Compound; Space group; System; Theory; Remark; Result
diffusion of the interstitial O along the coincidence interface of Pnma NiSi(010) with two sheets of graphene; -; cell matching 4:21, misorientation 12.6°, strain on graphene 2.4%/1%; rev-vdW-DF2; "the same calculation in r2SCAN missed its lab check; an idealized interface"; "migration barrier (along [100]) 1.77 eV; migration barrier (along [00-1]) 1.77 eV"
RhSi; Pnma; Ni migration by the interstitial mechanism, axes b < a < c; PBEsol on r²SCAN geometries; not checked against measurements; "migration barrier (along [010]) 1.65 eV; migration barrier (in all three dimensions) 2.60 eV; solution energy at the highest saddle (against bulk Ni) 2.92 eV"
single Si vacancy at the Si-terminated LaSi2(001) surface (ThSi2 type); -; bulk-truncated surface, most stable termination; RPBE; "the same calculation in r2SCAN missed its lab check on pure metals' adatoms; its lowest form is 2 × Si vacancy plus Si adatom; uses lower magnetic states in which it wasn't relaxed; this ideal face wouldn't be stable in equilibrium"; "migration barrier (along the slower of two perpendicular surface axes) 1.16 eV; migration barrier counted from the lowest metastable state on its path (along the slower of two perpendicular surface axes) 0.90 eV; migration barrier (along the faster of two perpendicular surface axes) 1.16 eV; migration barrier counted from the lowest metastable state on its path (along the faster of two perpendicular surface axes) 0.90 eV"
NbC; Fm-3m, #225; Cd hopping between interstitial positions; RPBE on r²SCAN geometries; "not checked against measurements; the ideal crystal is unstable in this method"; "migration barrier (in all three dimensions) 3.49 eV; solution energy at the highest saddle (against bulk Cd) 13.42 eV; energy of the true interstitial above the lowest form, where it takes a host atom's site 1.87 eV; migration barrier as a true interstitial, never resting on a host atom's site 1.62 eV"
Si2N2O; Cmc21; Zn migration by the interstitial mechanism, path: the lowest for long-range travel along one line, charge +2; HSE06 hybrid DFT; not checked against measurements; "migration barrier 0.58 eV; migration volume (positive if pressure raises the barrier) 11.4 Å³; slope of the migration barrier with tensile biaxial strain in the (001) plane -162 meV/%; slope of the migration barrier with tensile strain under uniaxial stress along [100] 24 meV/%"
MoC; P-6m2, #187; vacancy-mediated migration of Au, substitutional on the C site, paired with V_C; optB86b-vdW on r²SCAN geometries; "not checked against measurements; an upper bound; activation energies built on it missed their lab check"; "migration barrier (within the (001) plane) 3.03 eV; upper bound on the migration barrier (in all three dimensions) 4.27 eV; top of the highest hop in which the guest moves (above the lowest guest-vacancy pair) 1.90 eV"
NbN; P-6m2, #187; vacancy-mediated migration of Be, substitutional on the Nb site, paired with V_Nb; optB86b-vdW on r²SCAN geometries; "not checked against measurements; activation energies built on it missed their lab check"; "migration barrier (within the (001) plane) 2.86 eV; upper bound on the migration barrier (in all three dimensions) 2.96 eV; top of the highest hop in which the guest moves (above the lowest guest-vacancy pair) 0.85 eV"
RuSi; Pm-3m, #221; Ti hopping between interstitial positions; PBEsol on r²SCAN geometries; not checked against measurements; "migration barrier (in all three dimensions) 2.13 eV; solution energy at the highest saddle (against bulk Ti) 7.80 eV; energy of the true interstitial above the lowest form, where it takes a host atom's site 1.66 eV; migration barrier as a true interstitial, never resting on a host atom's site 0.59 eV"
Al3Ni; Pnma, #62; Ni on Al's site paired with one Al vacancy; r2SCAN meta-GGA; "this method missed its lab check on diffusion in compounds; its lowest form is Ni vacancy plus 2 × Ni on Al's site; a lower path may exist; the path runs obliquely to this direction"; "migration barrier (along b) 1.11 eV; activation energy of diffusion, formation plus migration (along b, stoichiometric crystal at 300 °C) 3.57 eV; migration barrier counted from the lowest metastable state on its path (along b) 1.02 eV; saddle-point energy relative to the unreconstructed defect (along b) 1.02 eV"
Ta2AlC; P6_3/mmc, #194; Ti hopping between interstitial positions; r2SCAN meta-GGA; "not checked against measurements; a lower, disordered structure isn't counted; a lower resting form isn't counted"; "migration barrier (within the (001) plane) 1.13 eV; solution energy at the highest saddle (against bulk Ti) 3.47 eV"
TaB2; P6/mmm, #191; Nb hopping between interstitial positions; optB86b-vdW on r²SCAN geometries; not checked against measurements; "migration barrier (within the (001) plane) 1.18 eV; upper bound on the migration barrier (in all three dimensions) 2.27 eV; solution energy at the highest saddle (against bulk Nb) 11.97 eV; energy of the true interstitial above the lowest form, where it takes a host atom's site 0.10 eV; migration barrier as a true interstitial, never resting on a host atom's site 2.17 eV"
Ta4N5; I4/m; Sb migration by the interstitial mechanism; optB86b-vdW on r²SCAN geometries; "not checked against measurements; a lower, disordered structure isn't counted; a lower resting form isn't counted; a lower path may be missing"; "migration barrier (along [001]) 4.16 eV; upper bound on the migration barrier (in all three dimensions) 4.62 eV; solution energy at the highest saddle (against bulk Sb) 10.94 eV; migration barrier as a true interstitial, never resting on a host atom's site 3.96 eV"